{"compound": "Sc3Sb2O2", "space_group": "No. 12", "method": "r²SCAN", "nearest neighbours (Sc–O) [Å]": 2.06, "nearest neighbours (Sc–Sb) [Å]": 2.94}
{"compound": "Cd3HgSe4", "space_group": "No. 31", "method": "r2SCAN+rVV10", "nearest neighbours (Cd–Se) [Å]": 2.64, "nearest neighbours (Hg–Se) [Å]": 2.66}